strontium beryllium arsenide (SrBe$_{2}$As$_{2}$) (P$\bar{3}$m1) was studied in derived from a calculation of masses (PBEsol's bands fitted to HSE06's, without spin-orbit coupling), where its HSE06 limited electron DOS mass equals 1.34 m_0.
Sr2BeSb2 (Ibam) was studied in derived from a calculation of masses (PBEsol's bands fitted to HSE06's, without spin-orbit coupling), where its HSE06 limited electron DOS mass equals 0.76 m_0.